Simulation summary

We ran r²SCAN on ScNiAl (Pnma) and found that its EFG tensor eigenvalue Vzz for Sc is 2.21 ×10²¹ V/m², its quadrupole asymmetry parameter for scandium is 0.24, its Sc quadrupolar coupling magnitude is 11.8 MHz, its highest pure quadrupole resonance frequency of scandium is 2.51 MHz, its EFG tensor eigenvalue Vzz for Ni is 5.64 ×10²¹ V/m² and its quadrupole asymmetry parameter for nickel is 0.98.
When Ca3Ga4Ge4 (Immm, #71) is calculated with r²SCAN, the EFG tensor eigenvalue Vzz for Ga is -2.89 ×10²¹ V/m², the quadrupole asymmetry parameter for gallium is 0.35, the Ga quadrupolar coupling magnitude is 12.0 MHz and the highest pure quadrupole resonance frequency of gallium is 6.10 MHz.
We ran r2SCAN+U+rVV10 on BaMnO2At (Cmcm, #63) and found that its EFG tensor eigenvalue Vzz for Ba is -7.21 ×10²¹ V/m², its quadrupole asymmetry parameter for barium is 0.17, its Ba quadrupolar coupling magnitude is 41.1 MHz, its highest pure quadrupole resonance frequency of barium is 20.7 MHz, its EFG tensor eigenvalue Vzz for Mn is 9.97 ×10²¹ V/m² and its quadrupole asymmetry parameter for manganese is 0.22.
We ran r2SCAN+rVV10 on CsCuBrCl (Cmcm) and found that its EFG tensor eigenvalue Vzz for Cl is 11.4 ×10²¹ V/m², its quadrupole asymmetry parameter for chlorine is 0.14, its Cl quadrupolar coupling magnitude is 22.6 MHz and its highest pure quadrupole resonance frequency of chlorine is 11.3 MHz.
When ScFe2NiC (P4/mmm, #123) is calculated with r²SCAN, the EFG tensor eigenvalue Vzz for Ni is -3.06 ×10²¹ V/m², the quadrupole asymmetry parameter for nickel is 0.54, the Ni quadrupolar coupling magnitude is 12.0 MHz, the highest pure quadrupole resonance frequency of nickel is 6.28 MHz, the EFG tensor eigenvalue Vzz for C is 0.43 ×10²¹ V/m² and the quadrupole asymmetry parameter for carbon is 0.82.
We ran r²SCAN on TaRu3 (P-6m2, #187) and found that its EFG tensor eigenvalue Vzz for Ta is -10.9 ×10²¹ V/m², its quadrupole asymmetry parameter for tantalum is 0.00, its Ta quadrupolar coupling magnitude is 833 MHz and its highest pure quadrupole resonance frequency of tantalum is 179 MHz.
When C26H36Al2Cl6N2 (P-1, #2) is calculated with r2SCAN+rVV10, the EFG tensor eigenvalue Vzz for N is -5.74 ×10²¹ V/m², the quadrupole asymmetry parameter for nitrogen is 0.36, the N quadrupolar coupling magnitude is 2.84 MHz, the highest pure quadrupole resonance frequency of nitrogen is 2.39 MHz, the EFG tensor eigenvalue Vzz for Al is 1.98 ×10²¹ V/m² and the quadrupole asymmetry parameter for aluminum is 0.20.
When L12 TiPd3 (Pm-3m, #221) is calculated with r²SCAN, the EFG tensor eigenvalue Vzz for Ti is 0.00 ×10²¹ V/m².